{"compound": "am-InGaZnO4", "system": "In atom (bonded to 4 O; to 5 O without the defect; 2.33 Å from the defect) at an O vacancy (charge +2; the missing O was bonded to 2 In and 1 Ga; nearest metals In at 2.3 Å, In at 2.5 Å, Ga at 3.0 Å, In at 3.2 Å and Ga at 3.4 Å)", "method": "LAK on r2SCAN geometries", "remark": "such values missed their lab check, which had only other elements; a learned potential made the glass", "QCC C_Q for In-115 [MHz]": 136}
{"compound": "electron-induced loss of a singly charged oxygen cation from gas-phase IrO2I leaving neutral IrOI and 2 free electrons", "method": "r2SCAN-D4//ωB97X-D3(BJ)", "remark": "not checked against measurements; includes a large, rough spin-orbit shift; a ground state's spin is unsure", "thermodynamic threshold (T = 0 K) [eV]": 19.22}
{"compound": "a free-standing (111) film of 5 cation layers cut from monoclinic (P21/c) ZrO2", "system": "in-plane lattice relaxed, with areas as cut, bare", "method": "PBEsol on r2SCAN+rVV10 geometries", "remark": "not checked against measurements", "γ_surf (mean of both faces) [J/m²]": 1.22, "E − E(bulk monoclinic P21/c) [meV per cation]": 374.6, "abs(E_vac(top face) − E_vac(bottom face)) [eV]": 0.00}
{"compound": "the aqueous reaction Si(NH2)3(OSiH3) + H2O → Si(OH)(NH2)3 + SiH3(OH)", "system": "undissociated molecules at 1 mol/L in pure water, no explicit solvent", "method": "r2SCAN-D4/SMD//B3LYP-D4", "remark": "checked against only a few measurements", "reaction free energy at 25 °C [kJ mol⁻¹]": 6.6}
{"compound": "Mo(110), with half a layer of O in threefold hollows (2×1)", "system": "surface Mo atom (bonded to 2 O and 10 Mo, and to C of the adsorbate; 1.2 Å below the adsorbate-free surface's top heavy atom) beside reacted W(CO)6 (split into C5O5W (on Mo and O) and CO (on Mo)), coverage 0.89 per nm²", "method": "PBEsol ΔSCF on r2SCAN+rVV10 geometries", "remark": "its lab check passed, but had no case like this; other products may be lower", "Mo 3d5/2 core-level binding energy (CLBE, Fermi-level reference, aligned to one measured peak) [eV]": 228.15, "Mo 3d5/2 binding energy shift relative to the substrate peak [eV]": 0.26}
{"compound": "Si(111), with one F on each top Si atom", "system": "etch step F2(g) → F (on a further Si) + F (on its neighbour Si and a further Si), with the surface's Si-Si parted (the first reaction of F2 near the Si-Si back bond of (*Si)2SiF2; once the site has reacted with 1 F2), 1.15 nm² cell", "method": "r2SCAN+rVV10", "remark": "not checked against measurements; an adsorbed atom starts beneath the surface", "ΔE_ads before reaction (negative if bound) [eV]": -0.13, "ΔE_rxn (separated reactants → product) [eV]": -5.72}
{"compound": "gaseous ZnH(SH)⁻", "system": "doublet, anion of: hydrido(sulfanyl)zinc", "method": "ωB97X-D3(BJ)", "Zn–H distance (center to ligand) [Å]": 1.632, "distance between Zn and S [Å]": 2.325, "H-Zn-S bond angle [deg]": 120}
{"compound": "monoclinic gallium oxide", "system": "interstitial N atom, M_tot = 1 μ_B at q = +2, M_tot = 2 μ_B at q = +1, metastable state at q = +2", "method": "DD-r2SCAN + one-dimensional multiphonon theory with HSE06 coupling", "remark": "other routes probably dominate; depends on where the coupling is taken; such values missed their lab check badly, and real capture can be far faster", "electron capture cross section by direct multiphonon emission at 300 K for the defect in charge state +2 [cm²]": 2.3e-21}
{"compound": "amorphous H12Si108 (a-Si:H, 10 at.% H)", "system": "one N2 molecule, lowest-energy solute site in one amorphous cell, centred 2.77 Å from the nearest atom of the solute-free host, minimum solute–host separation r(N–Si) = 2.77 Å", "method": "rev-vdW-DF2 on r2SCAN+rVV10 geometries", "remark": "not checked against measurements; a learned potential made the glass; for the intact gas, which may also react with the glass", "energy of solution from the gas phase (negative if energetically favourable) [eV]": 0.36}
{"compound": "gaseous [Ga(OtBu)]2", "method": "PBE0-D3(BJ)", "dipole moment μ [D]": 0.02, "HOMO energy level [eV]": -5.53, "calculated energy difference between the LUMO and the HOMO [eV]": 4.83, "zero point energy [kJ mol⁻¹]": 659.7, "S⦵(298 K) [J/(mol K)]": 545, "harmonic frequency of the mode with the highest IR intensity [cm^-1]": 958}
{"compound": "TiO2/SnO2 superlattice (rutile phase, (100) stacking)", "system": "5 and 1 cation planes in turn, stress-free, space group P2, the ideal rutile cell's axes, single domain at 0 K and fixed strain", "method": "PBEsol", "remark": "the same calculation in r2SCAN+rVV10 missed its lab check; the rutile cell can't hold a distortion that may lower it; functionals disagree on whether it's polar; the cell is polar, so this may be a frozen ferroelectric's response; undoped rutile TiO2 comes out much too soft", "dielectric constant κ normal to the layers, averaged over the field range ±1 MV/cm": 57.7, "field-induced out-of-plane polarization at 1 MV/cm [μC/cm2]": 5.02, "energy storage density at 1 MV/cm perpendicular to the layers [J/cm³]": 2.51}
{"compound": "the gas-phase dissociative ionization e⁻ + Zn(OH)(dmap) → Zn(dmap) + OH⁺ + 2 e⁻", "system": "dmap: 1-dimethylamino-2-propoxo", "method": "PBE0-D3(BJ)//ωB97X-D3(BJ)", "remark": "not checked against measurements", "thermodynamic threshold (T = 0 K) [eV]": 17.13}